First-principles data

When tetragonal BiOI is calculated with r2SCAN meta-GGA, the cohesive energy is 3.17 eV per atom.
We ran AFQMC on rhombohedral SbI3 (on the r2SCAN+rVV10 structure) and found that its cohesive energy is 2.13 eV per atom. Experiment gives it a cohesive energy of 1.73 eV per atom (heats of formation).